Compound  Space group  Case  Functional  Remark  ²⁷Al quadrupolar coupling constant [MHz]  Spin density integrated over the atom's Voronoi cell [electrons]
wurtzite aluminium nitride  P6_3mc  Si-O pair (Si_Al–O_N), charge -1, spin 1/2, about Cs symmetry, nucleus: Al with 1 O at 1.82 Å and 3 N at 1.90 to 1.98 Å, 2.87 Å from the atom with the most spin, mean of 2 alike  DD-PBE0 on HSE06 geometries  -  -3.73  0.122
θ-aluminium oxide  C2/m  N-N pair (N_O–N_O), charge -1, spin 1/2, on the O site with 3 Al at a mean 1.79 Å and the O site with 3 Al at a mean 1.79 Å, about C2h symmetry, nucleus: Al with 3 O at 1.77 to 1.80 Å and 1 N at 1.78 Å, 1.78 Å from the atom with the most spin, mean of 4 alike  r²SCAN on HSE06 geometries  this charge is never the stable one  -8.33  0.003